1. an extra Al atom in amorphous La2Hf2O7, charge +1, mean over cells: HSE06 on r2SCAN geometries (remark: not checked against measurements; a learned potential made the glass; charge or spin leaves the guest in some cells; a lower path may be missing) barrier to migrate 10 Å from its lowest site 2.50 eV
2. additional yttrium atom in an a-C:H matrix with 36 atomic percent hydrogen, in charge state +1, mean value across supercells: r²SCAN (remark: not checked against measurements; the glass is a bond-switching model; may be too low, as a lower state was found; a lower path may be missing; an electronic state is unsure) barrier to migrate 10 Å from its lowest site 2.68 eV
3. an extra Ni atom in amorphous La2Hf2O7, charge 0, mean over cells: r2SCAN+rVV10 on r2SCAN geometries (remark: not checked against measurements; a learned potential made the glass) barrier to migrate 10 Å from its lowest site 1.53 eV
4. interstitial W in amorphous LaAlO3, in charge state 0, mean value across supercells: HSE06 on r2SCAN geometries (remark: not checked against measurements; a learned potential made the glass) barrier to migrate 10 Å from its lowest site 2.94 eV
5. interstitial K in amorphous HfO2, in charge state +1, mean value across supercells: HSE06 on r2SCAN geometries (remark: not checked against measurements; a learned potential made the glass; a lower path may be missing; may be too low, as a lower state was found) barrier to migrate 10 Å from its lowest site 4.45 eV
6. an extra Rh atom in amorphous Si2N2O, charge 0, mean over cells: r2SCAN+rVV10 on r2SCAN geometries (remark: not checked against measurements; a learned potential made the glass; the guest binds to a flaw of the glass in some cells; a lower path may be missing) barrier to migrate 10 Å from its lowest site 2.41 eV
7. densified glassy SiO2 with a single Ni interstitial, in charge state +1, mean value across supercells: HSE06 on r2SCAN geometries (remark: not checked against measurements; the glass is a bond-switching model) barrier to migrate 10 Å from its lowest site 0.62 eV
8. interstitial Na in amorphous GeSe, in charge state +1, mean value across supercells: HSE06 on r2SCAN geometries (remark: not checked against measurements; a learned potential made the glass) barrier to migrate 10 Å from its lowest site 0.73 eV
9. interstitial Mo in amorphous MgSiO3, in charge state +1, mean value across supercells: HSE06 on r2SCAN geometries (remark: not checked against measurements; a learned potential made the glass; an electronic state is unsure) barrier to migrate 10 Å from its lowest site 2.83 eV
10. interstitial Mo in amorphous As2Se3, in charge state 0, mean value across supercells: HSE06 on r2SCAN geometries (remark: not checked against measurements; a learned potential made the glass; a saddle is unconfirmed; a lower path may be missing; the guest binds to a flaw of the glass in some cells; the glass settles at the lowest site, which raises the barrier) barrier to migrate 10 Å from its lowest site 2.70 eV
11. an extra Ni atom in amorphous SiOₓ with x = 1.75, charge 0, mean over cells: PBEsol on r2SCAN geometries (remark: not checked against measurements; the glass is a bond-switching model) barrier to migrate 10 Å from its lowest site 2.26 eV
12. one additional Rh atom in an amorphous SiOₓ network with x = 1.5, in charge state +1, mean value across supercells: r2SCAN+rVV10 on r2SCAN geometries (remark: not checked against measurements; the glass is a bond-switching model; charge or spin leaves the guest in some cells; an electronic state is unsure; a lower path may be missing) barrier to migrate 10 Å from its lowest site 3.18 eV